Calculated properties

Formula  Space group  Case  Theory  Remark  Result
Be₅Pt  #216  under biaxial strain of -2.4% in the (001) plane  PET-OMat-S (machine-learned potential)  -  energy relative to the unstrained structure 14.64 meV/atom; average in-plane stress (tensile positive) -11.51 GPa
Mg₂CdZn₃O₆  #156  under biaxial strain of +0.8% in the (101̄0) plane  r2SCAN meta-GGA  -  energy relative to the unstrained structure 1.232 meV/atom; average in-plane stress (tensile positive) 2.408 GPa
YSH  #187  under biaxial strain of -1.6% in the (112̄0) plane  r2SCAN meta-GGA  -  energy relative to the unstrained structure 5.843 meV/atom; average in-plane stress (tensile positive) -3.819 GPa
V₃Mo₅  #123  under biaxial strain of -1% in the (001) plane  SevenNet-0 (machine-learned potential)  -  energy relative to the unstrained structure 2.287 meV/atom; average in-plane stress (tensile positive) -2.473 GPa
β-hafnium molybdate  #15  under biaxial strain of +2% in the (001) plane  PET-OMAD-S (machine-learned potential)  -  energy relative to the unstrained structure 5.732 meV/atom; average in-plane stress (tensile positive) 3.442 GPa
cubic perovskite CsHgF₃  #221  under biaxial strain of -2.4% in the (111) plane  GGA-PBEsol  -  energy relative to the unstrained structure 4.599 meV/atom; average in-plane stress (tensile positive) -1.413 GPa
MgCdZnO₃  #164  [0001] axis strained uniaxially by -2%  MACE-MPA-0 (machine-learned potential)  -  energy relative to the unstrained structure 2.870 meV/atom; applied uniaxial stress (σ > 0 for tension) -4.091 GPa
ZrSiC2  P63mc  -1.5% biaxial strain in the (0001) plane  vdW-DF2  -  energy relative to the unstrained structure 5.718 meV/atom; average in-plane stress (tensile positive) -4.381 GPa
Al₄N₃P  #6  under biaxial strain of +1.5% in the (001) plane  r2SCAN meta-GGA  -  energy relative to the unstrained structure 5.283 meV/atom; average in-plane stress (tensile positive) 4.460 GPa
Hf2GeN  P63/mmc  +2.4% biaxial strain in the (0001) plane  r2SCAN meta-GGA  doubtful  energy relative to the unstrained structure 11.27 meV/atom
InAlSb₂  #156  under biaxial strain of -2.25% in the (0001) plane  r2SCAN meta-GGA  -  energy relative to the unstrained structure 11.68 meV/atom; average in-plane stress (tensile positive) -2.669 GPa
Zn₂STe  #156  under biaxial strain of -2.4% in the (112̄0) plane  PET-OMat-S (machine-learned potential)  -  energy relative to the unstrained structure 8.832 meV/atom; average in-plane stress (tensile positive) -2.373 GPa
Al₄P₃Sb  #160  [0001] axis strained uniaxially by -1.2%  PET-MAD-S 1.6 (machine-learned potential)  -  energy relative to the unstrained structure 1.426 meV/atom; applied uniaxial stress (σ > 0 for tension) -1.631 GPa
PbBr₃  #12  shear strain of +3.38% between the [100] and [010] directions  DFT-LDA  -  energy relative to the unstrained structure 1.508 meV/atom; shear stress 0.455 GPa
Al₅C₃N  #186  +1% axial strain along [112̄0] at fixed cross-section  DFT-LDA  -  energy relative to the unstrained structure 1.135 meV/atom; applied uniaxial stress (σ > 0 for tension) 3.378 GPa
Sn3PtS6Se2  P3m1  +1.2% uniaxial strain along [11-20]  rVV10  -  energy relative to the unstrained structure 1.066 meV/atom; applied uniaxial stress (σ > 0 for tension) 1.193 GPa
MgCdSnS₃  #156  under biaxial strain of -0.5% in the (112̄0) plane  DFT-LDA  -  energy relative to the unstrained structure 0.426 meV/atom; average in-plane stress (tensile positive) -0.681 GPa
InAlP₂  #160  under biaxial strain of +3% in the (112̄0) plane  GGA-PBEsol  -  energy relative to the unstrained structure 18.75 meV/atom; average in-plane stress (tensile positive) 4.276 GPa
ZnGa₂SiAs₄  #121  under biaxial strain of +1% in the (100) plane  GGA-PBEsol  -  energy relative to the unstrained structure 1.572 meV/atom; average in-plane stress (tensile positive) 1.133 GPa
In₂ZrF₆  #164  under biaxial strain of -1.2% in the (0001) plane  DFT-LDA  -  energy relative to the unstrained structure 0.989 meV/atom; average in-plane stress (tensile positive) -0.589 GPa
In2GeTe  I-42d  +1.6% biaxial strain in the (001) plane  PET-MAD-S 1.6 (machine-learned potential)  -  energy relative to the unstrained structure 2.884 meV/atom; average in-plane stress (tensile positive) 0.891 GPa
CMo₂  #164  under biaxial strain of -1.5% in the (101̄0) plane  PET-OMAD-S (machine-learned potential)  -  energy relative to the unstrained structure 8.437 meV/atom; average in-plane stress (tensile positive) -7.630 GPa
In3Ga2P2Sb3  C2  -1.6% biaxial strain in the (010) plane  r2SCAN meta-GGA  -  energy relative to the unstrained structure 4.036 meV/atom; average in-plane stress (tensile positive) -1.443 GPa
TiPdGe  F-43m  -1.5% biaxial strain in the (110) plane  PET-OMat-S (machine-learned potential)  -  energy relative to the unstrained structure 6.260 meV/atom; average in-plane stress (tensile positive) -3.840 GPa
RbK₂ScCl₆  #148  [112̄0] axis strained uniaxially by +0.5%  DFT-LDA  -  energy relative to the unstrained structure 0.041 meV/atom; applied uniaxial stress (σ > 0 for tension) 0.088 GPa
Pb2SSe  C2/m  -3% biaxial strain in the (001) plane  GGA-PBEsol  -  energy relative to the unstrained structure 16.43 meV/atom; average in-plane stress (tensile positive) -3.331 GPa
BeHg₃TeS₃  #160  [11̄00] axis strained uniaxially by -2.4%  DFT-LDA  -  energy relative to the unstrained structure 2.357 meV/atom; applied uniaxial stress (σ > 0 for tension) -1.212 GPa
Mg2AgGaSe4  I-42m  +1.12% shear strain between [100] and [001]  SevenNet-0+D3(BJ) (machine-learned potential)  -  energy relative to the unstrained structure 0.201 meV/atom; shear stress 0.226 GPa
wurtzite zinc telluride  -  +1.5% axial strain along [112̄0] at fixed cross-section  GGA-PBEsol  -  energy relative to the unstrained structure 1.443 meV/atom; applied uniaxial stress (σ > 0 for tension) 1.217 GPa
SnSi2Ge3  I-4m2  +1% uniaxial strain along [001]  GGA-PBEsol  -  energy relative to the unstrained structure 0.652 meV/atom; applied uniaxial stress (σ > 0 for tension) 0.906 GPa
AlBAs₂  #115  under biaxial strain of +0.5% in the (001) plane  TM  -  energy relative to the unstrained structure 0.472 meV/atom; average in-plane stress (tensile positive) 0.857 GPa
ScAl2N3  I-4m2  -0.75% uniaxial strain along [100]  r2SCAN meta-GGA  -  energy relative to the unstrained structure 0.587 meV/atom; applied uniaxial stress (σ > 0 for tension) -1.959 GPa